Calculated properties

## wet chemical oxidation of the Ge-Si bond in SiGe (cluster model GeH₂(SiH₃)-SiH₃) by HO₂⁻ in water, stepwise oxidation mechanism, 3 additional explicit waters, etchant concentration 1 mol/L
r2SCAN-D4/SMD//B3LYP-D4 results
remark: this method missed its lab check
Gibbs energy of the reactant complex relative to the separated reactants (25 °C): 16.3 kJ/mol
Gibbs energy of the first transition state relative to the separated reactants (Si-O forms, 25 °C): 34.1 kJ/mol
Gibbs energy of the intermediate relative to the separated reactants (with the bond whole, 25 °C): 10.7 kJ/mol
Gibbs energy of the second transition state relative to the separated reactants (Ge-O forms, Ge-Si breaks and O-O breaks, 25 °C): 14.0 kJ/mol
Gibbs energy of the product complex relative to the separated reactants (25 °C): -412.1 kJ/mol

## a free-standing (-101) film of 8 cation layers cut from monoclinic (P21/c) Hf0.5Zr0.5O2, Hf and Zr in alternate planes, with 1 HCl taken up on each face per 35 Å² cell
PBEsol on r2SCAN+rVV10 geometries results
remark: not checked against measurements; sensitive to the arrangement of H
magnitude of the difference between its faces' vacuum levels: 0.00 eV

## amorphous layers of HfO₂ and SiO₂ between TiN(001) contacts with 1.7 × 10¹⁴ cm⁻² of additional oxygen, O atom (bonded to 2 Hf at 1.97 Å with an angle of 157°; 3.2 Å from the defect's centre; 4.5 Å into the amorphous HfO2 from the electrode's outer plane) at Al on Hf's site (2.4 Å into the amorphous HfO2 from the electrode's outer plane) in a stack
PBEsol ΔSCF on r2SCAN geometries results
remark: atoms' shifts narrowly missed their lab check; one small model of the interface; includes a wider rearrangement of the stack; the oxide's binding energies are probably too high
core-level O 1s binding energy (from the Fermi level, calibrated to one measured line): 530.25 eV

## first transition state in the aqueous cleavage of the Si-O bond of Si(CH=CH2)(OH)2-OSiH3 (a cluster model of a low-k film or a silane's monolayer) by HF with H3O⁺, 3 further explicit waters, etchant at 1 mol/L, its parts already together, associative path; at this point: Si-F forms and H transfer
B3LYP-D4/C-PCM results
Si-O distance (bond to the leaving group): 1.682 Å
magnitude of the imaginary frequency: 166 cm-1
Si-F distance (forming bond): 2.138 Å
angle between the forming bond and the bond to the leaving group: 174 degrees